Calculations on HfIr2Zn (Fm-3m) with hybrid DFT (HSE06) yield an atomic volume of 15.4 Å3/atom.
With r²SCAN+SOC, we obtain for Ti4AlC2Se (P-6m2) an atomic volume of 13.7 Å3/atom.
Calculations on NaLi2O9 (Imm2) with DFT (LDA) yield an atomic volume of 9.7 Å3/atom.
Calculations on FeNi3Al4 (P4/mmm) (biaxially strained by +2.4% in the (100) plane) with hybrid DFT (HSE06) yield an atomic volume of 11.9 Å3/atom.
Calculations on Ti2Ru3PtAl2 (I-4m2) with r²SCAN+SOC yield an atomic volume of 14.0 Å3/atom.
With r²SCAN+D3(BJ), we obtain for copper trifluoride (C2/m) an atomic volume of 12.0 Å3/atom.
Calculations on TaNb2N5 (Cmc21) with DFT (r2SCAN) yield an atomic volume of 12.8 Å3/atom.
With vdW-DF-cx, we obtain for Sr2Ca2Cd2As2SbP (Cm) an atomic volume of 26.7 Å3/atom.